Simulation summary

At the PET-OMAD-S (machine-learned potential) level, Ga3In2As4Sb [Cm] shows a formation energy of -0.22 eV/atom.
According to PBE, a thin (111)-oriented layer of CdMg3 (thickness t ≈ 13 Å) has an electronic density of states near the Fermi level (within about 0.2 eV) of 0.466 states/eV per atom.